the tool for HSE06 with many-body dispersion predicts that triclinic PdSe2I6 in P-1 (scheme: MBD-FI, parts: chains) has a binding energy E_b between chains in HSE06 without van der Waals corrections of -20 meV/Å.